First-principles data

Calculations on Hf(101̄0) (P6₃/mmc) on C(111) (Fd3̄m), coincidence cell 2 with r2SCAN+rVV10 yield a shortest interatomic distance across the interface of 2.15 angstrom.
With r2SCAN, we obtain for the (10-10) surface of Hf6NiAlSb (P-62c) (no spin) an electron work function of 4.0 eV.
With r2SCAN+rVV10 with HSE06 band edges, we obtain for the CdSe(101̄0) (P6₃mc)/Al₂O₃(0001) (R3̄c) heterointerface a valence band offset Ev(CdSe) − Ev(Al₂O₃) of 3.19 eV and a conduction band offset Ec(CdSe) − Ec(Al₂O₃) of -3.54 eV.
With r2SCAN+rVV10, we obtain for Dy(0001) (P6₃/mmc) on SrF₂(111) (Fm3̄m) (remark: this method failed a lab check: work of separation) an ideal work of separation of 0.787 J/m^2.
With HSE06 + SOC, we obtain for the InAs₀.₉₃₇₅Sb₀.₀₆₂₅/In₀.₁₈₇₅Al₀.₈₁₂₅As₀.₅Sb₀.₅ interface on InAs(001) a conduction band offset Ec(In₀.₁₈₇₅Al₀.₈₁₂₅As₀.₅Sb₀.₅) − Ec(InAs₀.₉₃₇₅Sb₀.₀₆₂₅) of 1.17 eV, a valence band offset Ev(InAs₀.₉₃₇₅Sb₀.₀₆₂₅) − Ev(In₀.₁₈₇₅Al₀.₈₁₂₅As₀.₅Sb₀.₅) of 0.0444 eV, a computed bandgap of InAs₀.₉₃₇₅Sb₀.₀₆₂₅ of 0.212 eV and a computed bandgap of In₀.₁₈₇₅Al₀.₈₁₂₅As₀.₅Sb₀.₅ of 1.43 eV.
Calculations on the CaO(100) (Fm3̄m)/BAs(100) (F4̄3m) heterointerface with r2SCAN+rVV10 with HSE06 band edges yield a valence band offset Ev(CaO) − Ev(BAs) of -3.42 eV and a conduction band offset Ec(CaO) − Ec(BAs) of 0.136 eV.
With r2SCAN, we obtain for a GaN channel with a Be₂Y₂O₅ dielectric (remark: a learned potential made the glass) a density of the insulating layer of 4.35 g/cm³ and an insulator's high-frequency relative permittivity ε∞ of 3.49.
Calculations on P4/mmm NbIr(110) on P4/nmm SmSF(001) with r2SCAN+rVV10 yield a shortest interatomic distance across the interface of 2.41 angstrom and an interfacial dipole of -0.497 eV.
Calculations on ZrTaB4 (P6/mmm) with r2SCAN yield a bulk modulus of 278 GPa.
With r2SCAN+rVV10, we obtain for SrO(100) (Fm3̄m) on GeSe(100) (Pnma), coincidence cell 2 an ideal work of separation of 0.683 J/m^2, a shortest interatomic distance across the interface of 1.86 angstrom and an interfacial dipole of -1.95 eV.
With r2SCAN+rVV10 with HSE06 band edges, we obtain for the SnO₂(100) (P4₂/mnm)/CaSc₂O₄(001) (Pnma) heterointerface a valence band offset Ev(SnO₂) − Ev(CaSc₂O₄) of -1.26 eV and a conduction band offset Ec(SnO₂) − Ec(CaSc₂O₄) of -3.60 eV.
Calculations on the tantalum nickel boride Ta₈Ni₇B₆ (P6̄, no. 174) with r2SCAN (remark: the magnetic order is undecided) yield a total magnetic moment per atom of 0.0 Bohr magnetons per atom.
With r2SCAN+rVV10, we obtain for CdS(110) (F4̄3m) on MgAl₂O₄(110) (Fd3̄m) an ideal work of separation of 0.994 J/m^2, a shortest interatomic distance across the interface of 2.27 angstrom and an interfacial dipole of 0.395 eV.
Calculations on the GaAs₀.₀₆₂₅Sb₀.₉₃₇₅/Al₀.₆₂₅Ga₀.₃₇₅As₀.₄₃₇₅Sb₀.₅₆₂₅ interface on In₀.₇₅Al₀.₂₅As(001) with HSE06 + SOC yield a conduction band offset Ec(Al₀.₆₂₅Ga₀.₃₇₅As₀.₄₃₇₅Sb₀.₅₆₂₅) − Ec(GaAs₀.₀₆₂₅Sb₀.₉₃₇₅) of 0.210 eV, a valence band offset Ev(GaAs₀.₀₆₂₅Sb₀.₉₃₇₅) − Ev(Al₀.₆₂₅Ga₀.₃₇₅As₀.₄₃₇₅Sb₀.₅₆₂₅) of 0.553 eV, a computed bandgap of GaAs₀.₀₆₂₅Sb₀.₉₃₇₅ of 0.635 eV and a computed bandgap of Al₀.₆₂₅Ga₀.₃₇₅As₀.₄₃₇₅Sb₀.₅₆₂₅ of 1.40 eV.
With r2SCAN+rVV10 with HSE06 band edges, we obtain for the BeF₂(101̄0) (P3₁21)/ScAlN₂(110) (Pmc2₁) [wurtzite (10-10)] heterointerface a valence band offset Ev(BeF₂) − Ev(ScAlN₂) of -4.99 eV and a conduction band offset Ec(BeF₂) − Ec(ScAlN₂) of 1.87 eV.
With r2SCAN+rVV10, we obtain for RbF(100) (Fm3̄m) on Rb₂Se₃(010) (Cmc2₁) an ideal work of separation of 0.318 J/m^2, a shortest interatomic distance across the interface of 2.74 angstrom and an interfacial dipole of 0.141 eV.
With r2SCAN+rVV10, we obtain for CaI₂(0001) (P3̄m1) on InGaZnO₄(112̄0) (R3m) an ideal work of separation of 0.305 J/m^2, a shortest interatomic distance across the interface of 3.17 angstrom and an interfacial dipole of -0.584 eV.
With HSE06 + SOC, we obtain for the InAs₀.₇₅P₀.₂₅/In₀.₅Al₀.₅As interface on In₀.₇₅Al₀.₂₅As(001) a conduction band offset Ec(In₀.₅Al₀.₅As) − Ec(InAs₀.₇₅P₀.₂₅) of 0.543 eV, a valence band offset Ev(InAs₀.₇₅P₀.₂₅) − Ev(In₀.₅Al₀.₅As) of 0.151 eV, a computed bandgap of InAs₀.₇₅P₀.₂₅ of 0.555 eV and a computed bandgap of In₀.₅Al₀.₅As of 1.25 eV.
Calculations on the TaN(110)–1L-arsenene interface with r2SCAN+rVV10 (remark: the sheet didn't stay whole) yield a work per unit area to rigidly separate the interface of 2.85 J/m^2, a sheet-to-surface distance of 2.36 angstrom, a work function Φ of the contact of 4.57 eV and a change in E_vac after adding the 2D layer of 0.00235 eV.
Calculations on Fd-3m ZnGa2O4(100) on Pm-3m SrZrO3(100) with r2SCAN+rVV10 with HSE06 band edges yield a valence band offset Ev(ZnGa₂O₄) − Ev(SrZrO₃) of -1.69 eV and a conduction band offset Ec(ZnGa₂O₄) − Ec(SrZrO₃) of -2.12 eV.
Calculations on amorphous SiO2/HfO2 with an oxide layer of 75% Be and 25% Al with r2SCAN (remark: a learned potential made the glass) yield a ΔVT of 0.240 V, a thickness increase of 1.37 angstrom and a relative energy per cation (crystalline oxide = 0) of 0.480 eV.
With r2SCAN+rVV10, we obtain for I4/mcm Pt3Ge(101) on Fm-3m Li2O(111) a shortest interatomic distance across the interface of 1.95 angstrom and an interfacial dipole of 3.38 eV.
With r2SCAN+rVV10, we obtain for SeO₂(100) (P4₂/mbc) on Tm₂O₂S(0001) (P3̄m1) an ideal work of separation of 0.500 J/m^2, a shortest interatomic distance across the interface of 1.81 angstrom and an interfacial dipole of 1.27 eV.
With r2SCAN+rVV10 with HSE06 band edges, we obtain for Fm-3m Ar(111) on P-43m Cu3TaS4(110), fit 2 a valence band offset Ev(Ar) − Ev(Cu₃TaS₄) of -5.55 eV and a conduction band offset Ec(Ar) − Ec(Cu₃TaS₄) of 2.01 eV.
Calculations on Ba₃O₂Te (I4/mmm, no. 139) with DD-r2SCANH with spin-orbit coupling yield a DD-r2SCANH minimum direct gap minus fundamental gap of 0.02 eV.
Calculations on HfSiS(001) (P4/nmm) on Al₂O₃(0001) (R3̄c), coincidence cell 2 with r2SCAN+rVV10 yield a shortest interatomic distance across the interface of 2.50 angstrom and an interfacial dipole of -0.346 eV.
With r2SCAN+rVV10, we obtain for AgInS₂(101) (I4̄2d) on CdSe(110) (F4̄3m), coincidence cell 2 an ideal work of separation of 0.746 J/m^2, a shortest interatomic distance across the interface of 2.52 angstrom and an interfacial dipole of 0.249 eV.
With r2SCAN+rVV10 with HSE06 band edges, we obtain for Bi2Te2S on ZrNBr (remark: this method failed a lab check: barrier for holes) a valence band offset Ev(ZrNBr) − Ev(Bi₂Te₂S) of -1.36 eV.
Calculations on the BaZrO₃(110) (Pm3̄m)/InAs(110) (F4̄3m) heterointerface with r2SCAN+rVV10 with HSE06 band edges yield a valence band offset Ev(BaZrO₃) − Ev(InAs) of -3.14 eV and a conduction band offset Ec(BaZrO₃) − Ec(InAs) of 1.24 eV.
With r2SCAN+rVV10, we obtain for RuAl(110) (Pm3̄m) on SnSe(100) (Pnma) a shortest interatomic distance across the interface of 2.54 angstrom and an interfacial dipole of 0.959 eV.
Calculations on Al(110) (Fm3̄m) on IrSb₃(110) (Im3̄) with r2SCAN+rVV10 yield a shortest interatomic distance across the interface of 2.42 angstrom.
With r2SCAN+rVV10, we obtain for P63mc MgTe(10-10) on Immm Sr2PdO3(101) an ideal work of separation of 1.15 J/m^2, a shortest interatomic distance across the interface of 1.96 angstrom and an interfacial dipole of 3.79 eV.